Within HSE06-D3(BJ)//r2SCAN+rVV10, the reaction PH3(g) → PH2* + H* (dissociative adsorption; PH2 goes to the Ga atom and H to the As atom) at two bonded surface atoms (bare Ga and bare As) on clean GaAs(110) (ε∥ = +3.0%) (1.44 nm² supercell) (remark: not checked against measurements) is found to have an adsorption energy prior to reaction, negative for binding of -0.96 eV and a reaction energy from separated reactants to product of -0.78 eV.

Within LAK on r2SCAN geometries, an O atom (bonded to 4 In; 2.79 Å from the defect) at an O vacancy holding one H (charge -1; as H on metal; the missing O was bonded to 3 In; nearest metals In at 1.8 Å, In at 2.1 Å, In at 2.7 Å, In at 3.5 Å and In at 3.6 Å) in amorphous In-Zn oxide (In:Zn = 2:1) (remark: such values missed their lab check; a learned potential made the glass; it may ionize in a larger cell; metals trap two of the electrons, and in HSE06 such forms are almost never as stable as charge +1) is found to have a ¹⁷O quadrupole coupling constant (C_Q) of -1.21 MHz.

Within HSE06, C on O's site next to Sc on Zr's site in monoclinic ZrO2 (P21/c) (charge 0, spin 1/2, on the O site with 3 Zr at a mean 2.09 Å, about C1 symmetry, nucleus: Zr with 6 O at 2.11 to 2.29 Å and 1 C at 2.22 Å, 2.22 Å from the atom with the most spin) (remark: this charge is never the stable one; the isotropic part is numerically unsure by about 3 MHz; the isotropic part lacks core polarization) is found to have a ⁹¹Zr isotropic hyperfine coupling constant of -20.6 MHz.

Within HSE06, an O vacancy with added N near the interface of HfO2/SiO2 on Si0.75Ge0.25(001) strained to Si (in amorphous SiO2 on top of Si0.75Ge0.25(001), 0.1 Å away from their boundary, interface 1) (remark: one site in one model; this method missed its lab check) is found to have a Fermi level position above the Si0.75Ge0.25 VBM where the stable charge state changes between 0 and -1 of 0.17 eV.

V_Ga near the Al2O3/(110)-oriented In0.5Ga0.5As interface (depth 1.0 Å into In0.5Ga0.5As from interface 1 (top In0.5Ga0.5As(110)/Al2O3 interface), bonded to 3 As and 1 O) was studied in HSE06 (remark: one site in one model; the carrier is trapped on other atoms nearby; this method missed its lab check), where its isotropic part of the 115In hyperfine tensor at the atom with the largest spin, charge state -2 equals 4835.5 MHz.

Cd_i migration in Mo2C (Pbcn, No. 60) (axes a < c < b) was studied in r2SCAN, where its Bader charge on Cd at the saddle point equals 0.10 e, its magnetic moment of Cd at the transition state equals 0 Bohr magnetons, its relaxation volume at the saddle point equals 19.8 Å3, its shortest Cd–C separation in the transition-state geometry equals 2.37 angstrom and its shortest Cd–Mo separation in the transition-state geometry equals 2.44 angstrom.

Within r2SCAN, Au (Fm-3m, No. 225) (shear plane (111), shear direction [1-10], remaining stresses zero) is found to have a change in volume when sheared to 9.4% strain of 0.2 %, a change in volume when sheared to 10.5% strain of 0.3 % and a change in volume when sheared to 14% strain of 0.4 %.

Within RPBE ΔSCF on r2SCAN+rVV10 geometries, a surface Ti atom (bonded to 3 N, and to 3 O of the adsorbate; 1.0 Å above the adsorbate-free surface's top heavy atom) beside intact adsorbed O3 on TiN(111) with NH adsorbed at 100% of the lattice positions that the next N atoms would occupy (adsorption density 1.08 nm⁻²) (remark: its lab check passed, but had no case like this; an idealized termination; at best metastable, as a reacted form is lower; a bond of the surface opens) is found to have a Ti 2p3/2 binding energy shift relative to the substrate peak of 0.92 eV.

Within r2SCAN, an O atom (bonded to 1 In and 2 Ga; 3.84 Å from the defect) at an O vacancy (charge 0; the missing O was bonded to 3 Ga; nearest metals Ga at 1.5 Å, Ga at 1.7 Å, Ga at 1.9 Å, Ga at 3.6 Å and Ga at 3.6 Å) in amorphous ternary oxide containing indium and gallium in a mole ratio of 1 to 5 (remark: such values missed their lab check; a learned potential made the glass) is found to have a ¹⁷O quadrupole coupling constant (C_Q) of 4.92 MHz and an asymmetry parameter η of the electric field gradient tensor of 0.48.

Within PBEsol, wurtzite AlN with Mg on 12.5% of the cation sites and Hf on 12.5% of the cation sites, with the dopants filling adjacent basal planes in turn (stress-free, Al36Mg6Hf6N48 cell, lowest unconstrained path found for polarization reversal in 48 formula units) (remark: not checked against measurements) is found to have a ferroelectric switching barrier of 78.8 meV per formula unit.

Within HSE06-D3(BJ) on r2SCAN+rVV10 geometries, parallel bilayer CdBr2 with AbC BcA stacking (anion positions in capital letters, lowest atomic plane first) (remark: not checked against measurements; sensitive to the layer spacing, which this method didn't relax) is found to have an interlayer sliding energy measured from the AbC AbC registry of 2.48 meV per unit cell.

A surface O atom (bonded to Ge, and to Zr of the adsorbate; level with the adsorbate-free surface's top heavy atom) beside the adsorbed product of the step O-H* + Zr(NMe2)4 → O-Zr(NMe2)3* + HNMe2 on OH- and H-passivated Ge(100)-2×1 (one of each per dimer, OH lining one side of the row and H the other) (adsorption density 0.78 nm⁻²) was studied in PBEsol ΔSCF on r2SCAN+rVV10 geometries (remark: its lab check passed, but had no case like this; the product may have lower forms), where its EB(O 1s) (adsorbate-free surface E_vac = 0, calibrated to one experimental line) equals 534.84 eV.

A Zn atom (neighbours O at 1.88, 2.12 and 2.12 Å; H at 1.57 Å; nearest metal In at 2.83 Å; 1.57 Å from the defect) at an O vacancy holding one H (charge 0; as H on metal; the missing O was bonded to 3 In and 1 Zn; nearest metals In at 1.9 Å, In at 2.4 Å, Zn at 2.5 Å, In at 2.6 Å and Zn at 3.6 Å) in amorphous multicomponent oxide with In, Ga and Zn cations in a mole ratio of 4:2:3 was studied in r2SCAN (remark: a learned potential made the glass; it may ionize in a larger cell; this form is never the stable one in HSE06), where its s-projected atomic spin population (PAW sphere) equals 0.012 electrons, its p-orbital spin population in the atom's PAW sphere equals 0.008 electrons and its d component of the site-projected spin magnetisation (PAW sphere) equals 0.007 electrons.

Within BEEF-vdW on rescaled rev-vdW-DF2 geometries, the Al-terminated Al3Ta(110) slab with Ir substituted at one Al site 1.1 Å below the surface (remark: the same calculation in rev-vdW-DF2 missed its lab check on pure metals) is found to have a ΔE_sub (Ir from Ir(s), Al to Al(s)) of -0.18 eV and an energy of the impurity at this site relative to the same kind of site 4.0 Å deep (negative means more stable here) of -0.74 eV.

Within r2SCAN-D4/SMD//B3LYP-D4, the aqueous cleavage of the Si-O bond of Si(OH)F2-OSiH3 (a cluster model of SiO2) by OH⁻ (6 further explicit waters, etchant at 1 mol/L, an alternative to the lowest path found, associative path) (remark: this method missed its lab check) is found to have a Gibbs free energy barrier at 25 °C (largest rise from the reactants or any preceding minimum) of 52.4 kJ/mol.

Within DD-PBE0 on r2SCAN geometries, Ga interstitial in a-Y2O3 (charge +1, Fermi level at the gap centre, ⟨lowest-energy site⟩ averaged over the simulation cells) (remark: not checked against measurements; a learned potential made the glass; the glass settled further in some cells) is found to have a solution energy relative to a free Ga atom of -2.73 eV.

6L WS2 (AbA BcB AbA BcB CaC BcB) (anion positions in capital letters, lowest atomic plane first) was studied in rev-vdW-DF2 with spin-orbit coupling (remark: not checked against measurements), where its CBM weight on layer 5 from the bottom equals 7 % and its CBM weight on layer 6 from the bottom equals 2 %.

One impact of a neutral 25 eV Ar atom on 1L-WSe2 (along the surface normal, projectile path 1.12 Å from Se at the top and 1.16 Å from W 1.7 Å down from the top, 0 K slab, depths from the highest atom of the host, negative above it) was studied in r2SCAN molecular dynamics (remark: one trajectory, not a mean), where its projectile nearest-neighbour distance after 59.8 fs equals 2.49 angstrom, its projectile nearest-neighbour distance after 75 fs equals 2.64 angstrom, its projectile nearest-neighbour distance after 88.1 fs equals 2.96 angstrom, its projectile nearest-neighbour distance after 112.3 fs equals 3.61 angstrom and its projectile nearest-neighbour distance after 124.1 fs equals 4.11 angstrom.

Within PBEsol on r2SCAN geometries, one impact of a neutral 25 eV Ne atom on NH2/NH-terminated amorphous Si3N4 after structural rearrangement (incident along the normal, aimed at a point 0.1 Å from the highest Si atom, on a line that passes 0.60 Å from H 0.7 Å above the top and 0.66 Å from N at the top, slab at 0 K) (remark: not checked against measurements; a longer run might end differently; one trajectory, not a mean; a learned potential made the glass) is found to have a net energy change of the relaxed slab plus any departed species at rest, relative to the pristine slab and the free projectile of 6.29 eV.

Se segregated to a substitutional site at the Σ5 (210)[001] STGB in fcc Cu (0 K tensile test normal to the grain boundary with no lateral cell relaxation, one Se atom for every 0.14 nm² of boundary, 30-site bicrystal model measuring 3.6 Å in its narrowest direction with a boundary every 12 Å) was studied in RPBE (remark: not checked against measurements; the boundary with Se gave way in part first, so it may depend much on the loading steps; less sure, as a step didn't converge), where its relative change in theoretical tensile strength from the clean GB equals -57.7 %.

the reaction Si2H6* → 2 SiH3* on Mo(110) precovered with 1.7 (CH3)3CN per nm² (1.75 nm² cell) was studied in harmonic transition-state theory on RPBE//rev-vdW-DF2 (remark: an adsorbed state may be short-lived; only a state on top of the layer, and a chemisorbed one may have been missed; it may split as it lands; the path may rise further; only an estimate, as no saddle converged; further bonds break past the saddle; the reactant is unbound in this method, so this means little), where its log₁₀ of the forward rate constant kf (s⁻¹) at 200 °C equals -0.4, its log₁₀ of the forward rate constant kf (s⁻¹) at 300 °C equals 1.5 and its log₁₀ of the forward rate constant kf (s⁻¹) at 400 °C equals 2.9.

One impact of a neutral 15 eV Ar atom on bare MgO(100) (incident along the normal, aimed at a point 0.1 Å from the highest Mg atom, on a line that passes 0.10 Å from Mg at the top and 0.09 Å from O 2.1 Å below the top, slab at 0 K, depths below the host's highest atom, negative above it) was studied in r2SCAN molecular dynamics (remark: the total energy wasn't well conserved; one trajectory, not a mean), where its projectile's kinetic energy 1.3 fs into the simulation equals 15.03 eV, its projectile's kinetic energy 8.9 fs into the simulation equals 15.07 eV, its projectile's kinetic energy 16.5 fs into the simulation equals 15.05 eV, its projectile's kinetic energy 24.2 fs into the simulation equals 14.21 eV, its projectile's kinetic energy 34.6 fs into the simulation equals 3.72 eV and its projectile's kinetic energy 75.4 fs into the simulation equals 1.18 eV.

Within HSE06 on r2SCAN geometries, a Ga atom (bonded to 4 O; 2.61 Å from the defect) at interstitial H (charge -1; as a hydroxyl; nearest metals Ga at 2.3 Å, Zn at 2.4 Å, Ga at 2.6 Å, Ga at 2.7 Å and Zn at 2.8 Å) in amorphous ternary oxide containing gallium and zinc in a mole ratio of 1 to 2 (remark: such values missed their lab check; a learned potential made the glass; it may ionize in a larger cell; metals trap two of the electrons, and in HSE06 such forms are almost never as stable as charge +1) is found to have a ⁷¹Ga NMR quadrupolar coupling parameter C_Q of 23.5 MHz.

Within r2SCAN, a Ga atom (bonded to 5 O; 3.84 Å from the defect) at interstitial H (charge -1; as H on metal; nearest metals In at 1.8 Å, Ga at 2.0 Å, Zn at 2.0 Å, Ga at 2.8 Å and Ga at 3.1 Å) in amorphous In-Ga-Zn oxide (In:Ga:Zn = 3:2:1) (remark: such values missed their lab check; a learned potential made the glass; usually not the lowest form at this charge) is found to have a ⁷¹Ga NMR quadrupolar coupling parameter C_Q of 23.2 MHz and an asymmetry parameter η of the electric field gradient tensor of 0.70.